Si migration (outward) at Al3Ti(110) (Al termination) (1.4 Si atoms/nm², from the lowest-energy site at a depth of 2.15–5 Å to the lowest-energy site within 2.15 Å below the surface) was studied in RPBE on rescaled rev-vdW-DF2 geometries (remark: not checked against measurements; metastable, as a structure with a displaced host atom lies over 1 eV lower; the saddle leads to a state with a displaced host atom; not the effective barrier, as the route passes a lower minimum that would trap the atom), where its energy of the saddle point relative to the starting site, without zero-point energy equals 0.77 eV.
N out-diffusion at the Ir(100) surface (1.7 N atoms/nm², from the most stable subsurface site within 2.15 Å of the surface to the most stable surface site) was studied in rev-vdW-DF2 (remark: not checked against measurements; the real surface reconstructs, unlike this one; not the effective barrier, as the route passes a lower minimum that would trap the atom), where its energy of the saddle point relative to the starting site, without zero-point energy equals 0.31 eV.
inward diffusion of O at the Si-terminated C54-TiSi2(111) surface (axes a < b < c, the most weakly bound atom of an adsorbed layer of 4.4 O atoms/nm² (3 per cell), with the others left on the surface, from its most stable site up to 2.15 Å deep to that 2.15 to 4.3 Å deep) was studied in rev-vdW-DF2 (remark: not checked against measurements; the clean surface is partly reconstructed; metastable, as a structure with a displaced host atom lies lower; not the effective barrier, as the route passes a lower minimum that would trap the atom), where its energy of the saddle point relative to the starting site, without zero-point energy equals 1.33 eV.
Within BEEF-vdW on rescaled rev-vdW-DF2 geometries, S out-diffusion at the Mo(111) surface (1.9 S atoms/nm², from the most stable site 2.15–4.3 Å below the surface to the most stable surface site) (remark: not checked against measurements; metastable, as a structure with a displaced host atom lies over 1 eV lower; the saddle leads to a state with a displaced host atom; not the effective barrier, as the route passes a lower minimum that would trap the atom) is found to have an energy of the saddle point relative to the starting site, without zero-point energy of 0.60 eV.
near-surface B diffusion into the Al-terminated RuAl(100) slab (1.4 B nm⁻², initial state: lowest-energy site ≤ 2.15 Å deep, final state: lowest-energy site 2.15–4.3 Å deep) was studied in r²SCAN+rVV10 on rescaled rev-vdW-DF2 geometries (remark: not checked against measurements; metastable, as a structure with a displaced host atom lies lower; a lower minimum on the outer side makes the barrier from there higher; not the effective barrier, as the route passes a lower minimum that would trap the atom), where its energy of the saddle point relative to the starting site, without zero-point energy equals 0.60 eV.
inward H diffusion at Al-terminated θ-CuAl2(001) (9.6 H/nm² adlayer (7/cell), weakest-bound atom, subsurface ≤ 2.15 Å deep → 2.15–5 Å deep, most stable site of each range, rest on the surface) was studied in BEEF-vdW on rescaled rev-vdW-DF2 geometries (remark: not checked against measurements; a lower minimum on the outer side makes the barrier from there higher; the saddle leads to a state with another adatom moved; not the effective barrier, as the route passes a lower minimum that would trap the atom), where its energy of the saddle point relative to the starting site, without zero-point energy equals 0.47 eV.
C out-diffusion at the W(100) surface (1.2 C atoms/nm², from the lowest-energy site at a depth of 2.15–4.3 Å to the lowest-energy site within 2.15 Å below the surface) was studied in BEEF-vdW on rescaled rev-vdW-DF2 geometries (remark: not checked against measurements; not the effective barrier, as the route passes a lower minimum that would trap the atom), where its energy of the saddle point relative to the starting site, without zero-point energy equals 1.74 eV.
C migration (outward) at NiSi2(111) (Si termination) (2.0 C atoms/nm², from the lowest-energy site at a depth of 2.58–5.16 Å to the lowest-energy site within 2.58 Å below the surface) was studied in r²SCAN+rVV10 on rescaled rev-vdW-DF2 geometries (remark: not checked against measurements; a whole plane shifted sideways, so it may depend on the slab's size; not the effective barrier, as the route passes a lower minimum that would trap the atom), where its energy of the saddle point relative to the starting site, without zero-point energy equals 0.46 eV.
O out-diffusion at the Rh(100) surface (weakest-bound of 6 O adatoms per supercell (10.4 atoms/nm²), from its preferred site 2.15 to 4.3 Å below the surface to its preferred subsurface site in the top 2.15 Å, others still adsorbed) was studied in RPBE on rescaled rev-vdW-DF2 geometries (remark: not checked against measurements; the layer reconstructs the surface, and other reconstructions may be lower; not the effective barrier, as the route passes a lower minimum that would trap the atom), where its energy of the saddle point relative to the starting site, without zero-point energy equals 1.09 eV.
Within BEEF-vdW on rescaled rev-vdW-DF2 geometries, inward diffusion of O at the Ru(10-10) surface (1.4 O atoms/nm², from its most stable site up to 2.15 Å deep to that 2.15 to 4.3 Å deep) (remark: not checked against measurements; not the effective barrier, as the route passes a lower minimum that would trap the atom) is found to have an energy of the saddle point relative to the starting site, without zero-point energy of 1.71 eV.
outward diffusion of Cl at the Si-terminated IrSi(011) surface (axes b < a < c, 1.3 Cl atoms/nm², from its most stable site 2.15 to 4.3 Å deep to that up to 2.15 Å deep) was studied in BEEF-vdW on rescaled rev-vdW-DF2 geometries (remark: not checked against measurements; a whole plane shifted sideways, so it may depend on the slab's size; metastable, as a structure with a displaced host atom lies lower; the saddle leads to a state with a displaced host atom; not the effective barrier, as the route passes a lower minimum that would trap the atom), where its energy of the saddle point relative to the starting site, without zero-point energy equals 1.16 eV.
outward diffusion of B at the N-terminated ε-TaN(10-11) surface (1.2 B atoms/nm², from its most stable site up to 2.15 Å deep to that on the surface) was studied in r²SCAN+rVV10 on rescaled rev-vdW-DF2 geometries (remark: not checked against measurements; metastable, as a structure with a displaced host atom lies over 1 eV lower; a lower route may have been missed; the saddle leads to a state with a displaced host atom; not the effective barrier, as the route passes a lower minimum that would trap the atom), where its energy of the saddle point relative to the starting site, without zero-point energy equals 0.80 eV.